A fluorine-on-oxygen substitution (4-fold site) in pyrochlore manganese pyroantimonate (sublattice concentration 1/28) was studied in r2SCAN+rVV10 (remark: not the ground state; doubtful: the moment doesn't fit the electron count, so bands are partly filled on this k-mesh), where its net spin magnetization integrated over the cell equals 40.09 μ_B and its largest local spin magnetic moment μ_spin equals 4.444 μ_B.